Computed values

Crystal & Functional & Remark & Reaction enthalpy at 298 K [kJ/mol] \\
\hline
gas-phase addition pathway from OsO₄ + NH₃ to OsO₂(NH₂O)(OH) & CCSD(T)//ωB97X-D3(BJ) & not checked against measurements & 117.0 \\
bimolecular gas-phase exchange WBr₅ + BH₃ → WHBr₄ + BH₂Br & PBE0-D3(BJ)//ωB97X-D3(BJ) & not checked against measurements; strong spin-orbit coupling is left out & -15.0 \\